amorphous oxide with a metal composition of In:Ga:Zn = 1:3:6, O atom (neighbours Ga at 1.80 Å (which has 4 O), Zn at 1.89 Å (4 O), Zn at 1.95 Å (4 O)), defect-free quenched configuration #8 by LAK ΔSCF on r2SCAN geometries (remark: not checked against measurements; a learned potential made the glass) => core-level O 1s binding-energy shift (relative to its element's mean in the defect-free film) -0.35 eV
2H-MoS2 (space group P63/mmc), vacancy of Mo next to interstitial H, 2H polytype, at the measured lattice, charge -3, Cs symmetry, atom: the defect's H, with 1 S as neighbours by r2SCAN (remark: the structure may be metastable in r2SCAN) => single-atom (Einstein) wavenumber (stiffest axis, with all other atoms held) 2521 cm-1, single-atom (Einstein) wavenumber (middle axis, with all other atoms held) 673 cm-1, single-atom (Einstein) wavenumber (softest axis, with all other atoms held) 653 cm-1
Si DB backed by three Si atoms near the Si(001)/HfO2 interface, 0.6 Å into the Si from interface 1, the upper (001) face of Si against HfO2, total charge -1, reaction: Si-H + H in a bond of the channel → bare Si + H2 by HSE06 + transition-state theory with a kT/h prefactor (remark: one path at one site in one model; the products have a lower arrangement; this method missed its lab check) => log10 of the zero-point-corrected reverse rate per second (at 125 °C) 4.9, log10 of the zero-point-corrected reverse rate per second (at 400 °C) 8.4
interstitial O near SiO2 on polar GaN faces, 6.2 Å into the amorphous SiO2 from interface 1, the Ga face, (0001), of GaN against SiO2, bonded to 1 O + 1 Si at charge +1, bonded to 1 Ga + 1 Si at charge -2 by HSE06 (remark: one site in one model; its depth differs with its charge) => net spin moment (charge state -2) 0.00 μB, length of the O atom's shortest bond, to Si (charge state -2) 1.677 Å, intrinsic atomic orbital (IAO) charge of the O atom (charge state -2) -0.86 e
V2AlC (space group P63/mmc), Cr migration by the interstitial mechanism by r2SCAN (remark: not checked against measurements) => migration barrier (within the (001) plane) 0.48 eV, upper bound on the migration barrier (in all three dimensions) 4.59 eV, solution energy at the highest saddle (against bulk Cr) 4.69 eV
gas-phase electron-impact cleavage of PtF(acac) into PtF⁺ plus neutral acetylacetonate with 2 e⁻ in the final state, acac: acetylacetonato by B2GP-PLYP-D3(BJ)//ωB97X-D3(BJ) (remark: not checked against measurements; includes a large, rough spin-orbit shift; a ground state's spin is unsure) => thermochemical threshold energy at 0 K 13.89 eV
diamond-cubic Ge, pair made of indium on a lattice site and the lithium interstitial (In_Ge–Li_i), at the measured lattice, charge 0, atom: In with 4 Ge at 2.51 to 2.60 Å and 1 Li at 2.59 Å, part of the defect by r2SCAN ΔSCF (remark: such values missed their lab check, which had only other elements; one k-point can split like atoms by about 0.3 eV) => core-level In 3d binding-energy shift (relative to In on Ge's site at charge -1) 0.43 eV, initial-state part of the In 3d shift (relative to In on Ge's site at charge -1) 0.45 eV, final-state (screening) part of the In 3d shift (relative to In on Ge's site at charge -1) -0.02 eV
subsurface F_i in Mo(100), fluorine overlayer of 10.1 atoms/nm² (8 per cell), most loosely bound atom at its most stable interstitial site within a depth of 2.15 Å, others left adsorbed by rev-vdW-DF2 => largest displacement of a host atom (in the cell, from all its F atoms together) 1.36 Å, strain energy of the host lattice (in the cell, from all its F atoms together) 2.87 eV
amorphous In-Ga oxide (In:Ga = 1:2), O atom (bonded to 1 In and 2 Ga; 3.51 Å from the defect) at an O vacancy holding one H (charge +1; as H on metal; the missing O was bonded to 1 In and 2 Ga; nearest metals Ga at 1.7 Å, In at 2.0 Å, Ga at 2.6 Å, Ga at 3.3 Å and In at 3.4 Å) by HSE06 on r2SCAN geometries (remark: such values missed their lab check; a learned potential made the glass) => quadrupole coupling C_Q of ¹⁷O 5.52 MHz
gaseous HCOOH, name: formic acid by binary-encounter-Bethe (BEB) theory on G0W0 levels//ωB97X-D3(BJ) (remark: not checked against measurements) => total electron-impact ionization cross section at 12 eV 0.0199 Å², total electron-impact ionization cross section at 15 eV 0.312 Å², total electron-impact ionization cross section at 20 eV 1.20 Å², total electron-impact ionization cross section at 30 eV 2.89 Å², total electron-impact ionization cross section at 50 eV 4.63 Å², total electron-impact ionization cross section at 70 eV 5.25 Å²
amorphous Ga2O3, O atom (bonded to 3 Ga; 2.58 Å from the defect) at interstitial H (charge -1; as H on metal; nearest metals Ga at 1.6 Å, Ga at 1.8 Å, Ga at 2.8 Å, Ga at 2.9 Å and Ga at 3.0 Å) by r2SCAN (remark: such values missed their lab check; a learned potential made the glass; usually not the lowest form at this charge) => quadrupole coupling C_Q of ¹⁷O 6.36 MHz, field-gradient asymmetry η 0.07
reaction Al(C2H5)3* → Al(C2H5)2* + C2H5* on Al-terminated γ-TiAl(110) precovered with 3.7 N(CH3)2 per nm², 1.37 nm² surface supercell by harmonic transition-state theory on r2SCAN+rVV10//rev-vdW-DF2 (remark: the same calculation in rev-vdW-DF2 missed its lab check on clean surfaces' barriers; the barrier may be far too high, as the path may not begin at the reactant's lowest pose; the layer rearranges into a higher form than its reference, and a lower one may exist; getting through the layer probably has a higher barrier; the slab's lower magnetic state isn't used; may be too fast, as any rise to the separated fragments isn't counted) => log10 of the reaction probability per collision from the gas (300 °C, if the layer doesn't block it) -8.1
C-for-Si substitution in the near-interface region of the Al2O3/4H-SiC(0001) stack, 0.6 Å deep in 4H-SiC from interface 2, Al2O3 on the (000-1) C face, 4-fold C-coordinated site by HSE06 (remark: one site in one model; includes a wider rearrangement of the stack; not converged with the cell's size; this method missed its lab check; includes rebonding) => vertical level above valence band of 4H-SiC (charge -1 to -2) 2.84 eV, relaxation energy after the vertical transition (charge -1 to -2) 0.21 eV, mass-weighted displacement ΔQ between the charge states (-1/-2) 18.8 amu^½ Å
V_O defect in the interface region of HfO2 on Ge(001), 0.4 Å into the amorphous HfO2 from interface 1, the upper (001) face of Ge against HfO2, at a site bonded to 2 Ge + 1 Hf by HSE06 (remark: one site in one model; a metastable level; includes a wider rearrangement of the stack; this method missed its lab check) => transition level above valence band of Ge (-1/-2) 0.57 eV, transition level below conduction band of Ge (-1/-2) 0.09 eV, transition level above valence band of amorphous HfO2 (-1/-2) 2.47 eV, transition level below conduction band of amorphous HfO2 (-1/-2) 3.09 eV
ordered Hf0.5Zr0.5O2 (space group Pc), pair made of scandium at the hafnium position and the oxygen vacancy (Sc_Hf–V_O), polar orthorhombic phase, Hf and Zr in alternate (001) planes, charge 0, spin 1/2, on the O site with 2 Hf and 1 Zr at a mean 2.11 Å, about C1 symmetry, nucleus: O with 1 Hf at 2.03 Å, 1 Zr at 2.13 Å and 1 Sc at 2.14 Å, 3.15 Å from the atom with the most spin by HSE06 => principal ¹⁷O hyperfine value (smallest in size) -9.32 MHz, principal ¹⁷O hyperfine value (middle in size) -9.47 MHz, principal ¹⁷O hyperfine value (largest in size) -17.8 MHz, core-polarization part of the isotropic ¹⁷O hyperfine coupling 1.95 MHz
rock-salt MgO:Ga,Li with 2 Ga_Mg and 2 Li_Mg in 16 formula units, lowest-energy arrangement found, stress-free, space group P4/mmm, pseudocubic axes with a ≤ b ≤ c, single domain at 0 K, clamped strain by r2SCAN+rVV10 with PBEsol's Born charges and ε∞ (remark: this method missed its lab check; r2SCAN+rVV10 misses the rise in permittivity seen in real (Be,Mg)O films) => mean static permittivity 11.5, static permittivity along a 12.7, static permittivity along b 10.9, static permittivity along c 10.9
the aqueous cleavage of the Si-O bond of SiF3-OSn(OH)3 (a cluster model of a silicate of Sn) by F⁻, 3 further explicit waters, etchant at 1 mol/L, associative path by ωB97M-V/C-PCM//B3LYP-D4 (remark: this method missed its lab check; the change with temperature is unreliable; the metal has fewer neighbors than in many solids, so may react far more easily than its film; the metal may hold too few waters; forms with a further bridge, which can be much lower, were left out) => log10 of the Eyring rate per bond in s⁻¹ (80 °C, 1 mol/L of etchant) 8.1
interstitial H in amorphous In-Ga-Zn oxide (In:Ga:Zn = 2:1:2), mean over samples by HSE06 + transition-state theory with r2SCAN prefactors (remark: a learned potential made the glass; the activation energy is too high, to judge by measurements) => log10 of the defect's diffusivity in cm²/s (at 100 °C, Fermi level at the conduction band minimum, with trapping at charge -1) -18.0
HfO2 (space group Pca21), Si on Hf's site next to a vacancy of O, charge -1, spin 1/2, on the O site with 3 Hf at a mean 2.10 Å, about C1 symmetry, nucleus: O with 3 Hf at 2.05 to 2.11 Å, 3.01 Å from the atom with the most spin by HSE06 (remark: the electron may be partly the host's own) => net p spin on the atom (in its PAW sphere) 0.006 electrons
the aqueous cleavage of the Al-P bond of AlCl2(H2O)-PH2 (a cluster model of AlP) by HF, 3 further explicit waters, etchant at 1 mol/L, a path on which the metal first binds the new group by B3LYP-D4/C-PCM (remark: this method missed its lab check; the metal has fewer neighbors than in many solids, so may react far more easily than its film; the metal may hold too few waters; ωB97M-V's barriers on metals are below measured ones) => Gibbs energy rise at 25 °C (between the two points that set ωB97M-V's barrier) 50.8 kJ/mol
B3 AlSb, gold at the aluminum position (Au_Al) by r2SCAN+rVV10 with HSE06 band edges (remark: spin-orbit coupling matters here, and is left out; less sure for a partly filled d or f shell) => transition level above valence band (0/-1) 0.60 eV, transition level below conduction band (0/-1) 1.16 eV, transition level above valence band (-1/-2) 1.00 eV, transition level below conduction band (-1/-2) 0.76 eV
2H-WSe2, pair made of molybdenum at the tungsten position and the hydrogen interstitial (Mo_W–H_i), 2H polytype, at the measured lattice, charge 0, C2v symmetry, local vibrational mode: the 2nd highest of 3 by r2SCAN => isotope shift of the harmonic wavenumber (D in place of the defect's H) -324.9 cm-1, harmonic H/D wavenumber ratio (D in place of the defect's H) 1.409
the aqueous cleavage of the W-O bond of WO2(OH)-OWO2OH (a cluster model of WO3) by water, 4 further explicit waters, in pure water, hydrolysis by r2SCAN-D4/SMD//B3LYP-D4 (remark: this method missed its lab check; the metal has fewer neighbors than in many solids, so may react far more easily than its film; the metal may hold too few waters; ωB97M-V's barriers on metals are below measured ones; forms with a further bridge, which can be much lower, were left out) => Gibbs energy barrier at 25 °C (largest rise from the reactants or any minimum reached first) 46.2 kJ/mol, log10 of the Eyring rate per bond in s⁻¹ (25 °C, in pure water) 4.7
O vacancy near an interface of the Hf0.5Zr0.5O2/SiO2/Si(001) stack, 3.6 Å into the amorphous Hf0.5Zr0.5O2 from interface 2, the first interface of SiO2 with Hf0.5Zr0.5O2, at a site bonded to 1 Hf + 3 Zr by HSE06 (remark: one site in one model; one charge is only metastable; the glass itself may hold the carrier; the defect moves or rebonds away from this site; a nearby site is lower; a lower state of another sort isn't counted; not converged with the cell's size; a lower structure may be missing; this method missed its lab check; includes rebonding) => vertical level above valence band of Si (charge +2 to +1) 2.05 eV, mass-weighted displacement ΔQ between the charge states (+2/+1) 13.0 amu^½ Å